Pca2_1 HfO$_{2}$ (100) slab in vacuum (6 cation layers), polarization along c, fluorine substituted for oxygen 2:1 on both surfaces, 1 O replaced per surface per 25 Å² cell by r²SCAN+rVV10 (remark: not checked against measurements; the bare film is only metastable) -> reaction energy ΔE$_{r}$ of the pristine film with HF, releasing H$_{2}$O, per O replaced by 2 F (negative if favourable) -2.808 eV, IP − IP_bare (each from the bulk valence band edge and averaged over both faces) 0.26 eV